We ran HSE06 ΔSCF on r2SCAN+rVV10 geometries on a Cl atom (bonded to Ga of the surface) of reacted HCl (split into Cl (on Ga) and H (on N)) on bare GaN(10-10) (coverage 1.01 per nm²) (remark: not checked against measurements; other products may be lower) and found that its Cl 2p3/2 core-level shift (CLS) from the line of Cl bound to H in gas-phase HCl is -4.08 eV.
We ran r2SCAN ΔSCF on r2SCAN+rVV10 geometries on a Cl atom (in BCl2; bonded to B, and to Ga of the surface) of reacted BCl3 (split into BCl2 (on Ga and O) and Cl (on Ga)) on clean β-Ga₂O₃(010) slab (coverage 0.73 per nm²) (remark: not checked against measurements; the surface is metastable, as it has a lower form; other products may be lower) and found that its Cl 2p3/2 core-level shift (CLS) from the line of Cl bound to B in gas-phase BCl₃ is -1.09 eV, its Cl 2p3/2 BE shift, initial-state part (reference: Cl bonded to B in gas-phase BCl₃) is 0.59 eV and its Cl 2p3/2 BE shift due to final-state effects, referenced to Cl bound to B in BCl₃ vapor is -1.68 eV.
We ran r2SCAN ΔSCF on r2SCAN+rVV10 geometries on a Cl atom (bonded to Mo; one of 2 alike) of intact adsorbed MoO2Cl2 on am-HfO₂ with a surface F concentration of 6.7 at./nm² (coverage 0.84 per nm²) (remark: not checked against measurements; one small patch, and a learned potential made the glass; the surface is metastable, as it has a lower form; at best metastable, as a reacted form is lower; less sure, as electrons probably drifted into a level that the hole pulls down) and found that its Cl 2p3/2 core-level shift (CLS) from the line of Cl bound to Mo in gas-phase MoO₂Cl₂ is -0.56 eV and its Cl 2p3/2 BE shift due to final-state effects, referenced to Cl bound to Mo in MoO₂Cl₂ vapor is -1.39 eV.
When a Cl atom (bonded to Si; 3.8 Å above the adsorbate-free surface's top heavy atom) of intact adsorbed SiCl4 on bare monoclinic-phase ZrO₂ (1̄11) substrate (coverage 0.75 per nm²) is calculated with PBEsol ΔSCF on r2SCAN+rVV10 geometries (remark: not checked against measurements; at best metastable, as a reacted form is lower), the Cl 2p3/2 core-level shift (CLS) from the line of Cl bound to Si in gas-phase SiCl₄ is -3.02 eV.
When a Cl atom (bonded to Ir of the surface) of reacted WOCl4 (split into Cl3OW (on Ir and O) and Cl (on Ir)) on Ir(111), with a quarter layer of O in fcc hollows (2×2) (coverage 0.98 per nm²) is calculated with PBEsol ΔSCF on r2SCAN+rVV10 geometries (remark: not checked against measurements; other products may be lower), the ΔBE(Cl 2p3/2) vs. Cl bonded to W in WOCl₄(g) (adsorbate-free surface work function Φ added) is -3.24 eV.
We ran PBEsol ΔSCF on r2SCAN+rVV10 geometries on a Cl atom (bonded to Si; one of 2 alike) of intact adsorbed SiHCl3 on amorphous Al2O3 with 7.2 F per nm² (coverage 0.90 per nm²) (remark: not checked against measurements; one small patch, and a learned potential made the glass; the surface is metastable, as it has a lower form; at best metastable, as a reacted form is lower) and found that its Cl 2p3/2 core-level shift (CLS) from the line of Cl bound to Si in gas-phase SiHCl₃ is -0.11 eV.
We ran RPBE ΔSCF on r2SCAN+rVV10 geometries on a Cl atom (bonded to Si, and to Rh of the surface; one of 3 alike) of intact adsorbed SiHCl3 on bare Rh(111) (coverage 1.01 per nm²) (remark: not checked against measurements; at best metastable, as a reacted form is lower) and found that its ΔBE(Cl 2p3/2) vs. Cl bonded to Si in SiHCl₃(g) (adsorbate-free surface work function Φ added) is -1.16 eV.
We ran PBEsol ΔSCF on r2SCAN+rVV10 geometries on a Cl atom (bonded to Ti of the surface) of reacted SiH2Cl2 (split into ClH2Si (on O and Ti) and Cl (on Ti)) on bare anatase TiO2(101) (coverage 0.86 per nm²) (remark: not checked against measurements; other products may be lower) and found that its Cl 2p3/2 core-level shift (CLS) from the line of Cl bound to Si in gas-phase SiH₂Cl₂ is -3.11 eV.
When a Cl atom (bonded to Ti of the surface; one of 2 alike) of reacted SiCl2 (split into Si (on Si and Ti) and 2 × Cl (on Ti)) on bare C54-TiSi2(001) (coverage 0.64 per nm²) is calculated with PBEsol ΔSCF on r2SCAN+rVV10 geometries (remark: not checked against measurements; the thin slab distorts; the surface is metastable, as it has a lower form; other products may be lower), the ΔBE(Cl 2p3/2) vs. Cl bonded to Si in SiCl₂(g) (adsorbate-free surface work function Φ added) is -4.26 eV.
When a Cl atom (in Cl3Ti; bonded to Ti, and to Pt of the surface; one of 2 alike) of the adsorbed product of the step TiCl4 → TiCl3* + Cl* on pristine platinum (111) substrate (coverage 0.94 per nm²) is calculated with PBEsol ΔSCF on r2SCAN+rVV10 geometries (remark: not checked against measurements; the program warned about the relaxation's electronic state; the product may have lower forms), the ΔBE(Cl 2p3/2) vs. Cl bonded to Ti in TiCl₄(g) (adsorbate-free surface work function Φ added) is -1.96 eV.
When a Cl atom (bonded to B, and to Cu of the surface; one of 2 alike) of intact adsorbed BCl3 on pristine copper (100) substrate (coverage 0.99 per nm²) is calculated with RPBE ΔSCF on r2SCAN+rVV10 geometries (remark: not checked against measurements), the ΔBE(Cl 2p3/2) vs. Cl bonded to B in BCl₃(g) (adsorbate-free surface work function Φ added) is -3.17 eV.
When a Cl atom (bonded to Cl, and to Si of the surface) of intact adsorbed Cl2 on clean β-Si₃N₄(0001) slab (coverage 0.67 per nm²) is calculated with HSE06 ΔSCF on r2SCAN+rVV10 geometries (remark: not checked against measurements; the surface is metastable, as it has a lower form; at best metastable, as a reacted form is lower; less sure, as electrons probably drifted into a level that the hole pulls down), the Cl 2p3/2 core-level shift (CLS) from Cl bonded to Cl in the free Cl₂ molecule is -1.05 eV.
We ran RPBE ΔSCF on r2SCAN+rVV10 geometries on a Cl atom (bonded to Hf) of intact adsorbed HfCl4 on pristine palladium (111) substrate (coverage 0.95 per nm²) (remark: not checked against measurements; a charge-transfer final state, so the main line may lie higher) and found that its ΔBE(Cl 2p3/2) vs. Cl bonded to Hf in HfCl₄(g) (adsorbate-free surface work function Φ added) is -3.12 eV.
We ran RPBE ΔSCF on r2SCAN+rVV10 geometries on a Cl atom (bonded to P; one of 3 alike) of intact adsorbed PCl3 on bare CoSi2(111), ending in a Si-Co-Si trilayer (coverage 0.91 per nm²) (remark: not checked against measurements; at best metastable, as a reacted form is lower) and found that its ΔBE(Cl 2p3/2) vs. Cl bonded to P in PCl₃(g) (adsorbate-free surface work function Φ added) is -2.24 eV.
We ran r2SCAN ΔSCF on r2SCAN+rVV10 geometries on a Cl atom (bonded to 3 Ni of the surface) of the adsorbed product of the step MoCl5 → MoCl4* + Cl* on pristine nickel (111) substrate (coverage 1.20 per nm²) (remark: not checked against measurements; the product may have lower forms) and found that its ΔBE(Cl 2p3/2) vs. Cl bonded to H in HCl(g) (adsorbate-free surface work function Φ added) is -3.92 eV, its Cl 2p3/2 BE shift, initial-state part (adsorbate-free surface WF added, reference: Cl bonded to H in gas-phase HCl) is 0.46 eV and its Cl 2p3/2 BE shift due to final-state effects, referenced to Cl bound to H in HCl vapor (WF of the adsorbate-free surface added to the BE) is -4.38 eV.
We ran r2SCAN ΔSCF on r2SCAN+rVV10 geometries on a Cl atom (bonded to Nb, and to Al of the surface; one of 4 alike) of intact adsorbed NbCl5 on clean (110) surface of NiAl (coverage 1.08 per nm²) (remark: not checked against measurements) and found that its ΔEB(Cl 2p3/2) + Φ(adsorbate-free surface), relative to the average over 5 Cl bonded to Nb in gaseous NbCl₅ is -2.54 eV, its initial-state part of the Cl 2p3/2 shift (relative to Cl bonded to Nb in gaseous NbCl5, a mean over 5 such atoms, after adding the adsorbate-free surface's work function) is -0.40 eV and its final-state (screening) part of the Cl 2p3/2 shift (relative to Cl bonded to Nb in gaseous NbCl5, a mean over 5 such atoms, after adding the adsorbate-free surface's work function) is -2.14 eV.
We ran PBEsol ΔSCF on r2SCAN+rVV10 geometries on a Cl atom (in Cl3Ta; bonded to Ta) of reacted TaCl5 (split into Cl3Ta (on Ni and Si) and 2 × Cl (on Si)) on clean NiSi(010) surface (indexed in Pnma with b as the shortest axis) (coverage 0.89 per nm²) (remark: not checked against measurements; the thin slab distorts; the surface is metastable, as it has a lower form; other products may be lower) and found that its ΔEB(Cl 2p3/2) + Φ(adsorbate-free surface), relative to the average over 5 Cl bonded to Ta in gaseous TaCl₅ is -2.42 eV.
When a Cl atom (bonded to 3 W of the surface) of reacted SiH3Cl (split into SiH3 (on W) and Cl (on W)) on pristine tungsten (110) substrate (coverage 0.88 per nm²) is calculated with PBEsol ΔSCF on r2SCAN+rVV10 geometries (remark: not checked against measurements; other products may be lower), the ΔBE(Cl 2p3/2) vs. Cl bonded to Si in SiH₃Cl(g) (adsorbate-free surface work function Φ added) is -1.67 eV.
We ran HSE06 ΔSCF on r2SCAN+rVV10 geometries on a Cl atom (bonded to Si of the surface) of reacted SiH2Cl2 (split into ClH2Si (on Si) and Cl (on Si)) on bare Si(111), with adatoms and rest atoms (2×2) (coverage 0.65 per nm²) (remark: not checked against measurements; the real surface's full reconstruction is left out; other products may be lower) and found that its Cl 2p3/2 core-level shift (CLS) from the line of Cl bound to Si in gas-phase SiH₂Cl₂ is -2.74 eV.
We ran PBEsol ΔSCF on r2SCAN+rVV10 geometries on a Cl atom (bonded to Mo; accepting an H bond from O; one of 2 alike) of intact adsorbed MoCl5 on (101) surface of α-cristobalite SiO₂ bearing 2.4 trimethylsiloxy and 2.4 OH groups per square nanometer (coverage 0.61 per nm²) (remark: not checked against measurements; one of several forms of this termination) and found that its Cl 2p3/2 core-level shift (CLS) from the line of Cl bound to H in gas-phase HCl is -3.70 eV.
When a Cl atom (bonded to Ta; Cl-Ta 2.29 Å; one of 2 alike) of intact adsorbed TaCl5 on amorphous InGaZnO₄ bearing 6.9 OH groups per square nanometer (coverage 0.86 per nm²) is calculated with HSE06 ΔSCF on r2SCAN+rVV10 geometries (remark: not checked against measurements; one small patch, and a learned potential made the glass; the surface is metastable, as it has a lower form; at best metastable, as a reacted form is lower; a bond of the surface opens), the Cl 2p3/2 BE shift from the 5-atom average of Cl bonded to Ta in gas-phase TaCl₅ is -1.97 eV.
When a Cl atom (bonded to Al; accepting 2 H bonds from N; one of 3 alike) of intact adsorbed AlCl3 on NH/TiN(111) (1 ML, bulk-continuation N sites) (coverage 1.08 per nm²) is calculated with RPBE ΔSCF on r2SCAN+rVV10 geometries (remark: not checked against measurements; an idealized termination; a bond of the surface opens), the ΔBE(Cl 2p3/2) vs. Cl bonded to Al in AlCl₃(g) (adsorbate-free surface work function Φ added) is -4.82 eV.
We ran r2SCAN ΔSCF on r2SCAN+rVV10 geometries on a Cl atom (in Cl2Nb; bonded to Nb, and to Mo of the surface; one of 2 alike) of reacted NbCl5 (split into Cl2Nb (on Mo) and 3 × Cl (on Mo)) on pristine molybdenum (110) substrate (coverage 0.89 per nm²) (remark: not checked against measurements; other products may be lower) and found that its ΔEB(Cl 2p3/2) + Φ(adsorbate-free surface), relative to the average over 5 Cl bonded to Nb in gaseous NbCl₅ is -2.19 eV, its initial-state part of the Cl 2p3/2 shift (relative to Cl bonded to Nb in gaseous NbCl5, a mean over 5 such atoms, after adding the adsorbate-free surface's work function) is -0.02 eV and its final-state (screening) part of the Cl 2p3/2 shift (relative to Cl bonded to Nb in gaseous NbCl5, a mean over 5 such atoms, after adding the adsorbate-free surface's work function) is -2.17 eV.
When a Cl atom (bonded to 2 Ta of the surface) of reacted SiCl2 (split into ClSi (on N and Ta) and Cl (on Ta)) on clean, distorted cubic TaN(100) surface (coverage 0.65 per nm²) is calculated with RPBE ΔSCF on r2SCAN+rVV10 geometries (remark: not checked against measurements; the thin slab distorts; the surface is metastable, as it has a lower form; includes a rearrangement of the slab; the slab is probably too thin, so it may be 0.4 eV off; other products may be lower), the ΔBE(Cl 2p3/2) vs. Cl bonded to Si in SiCl₂(g) (adsorbate-free surface work function Φ added) is -3.76 eV.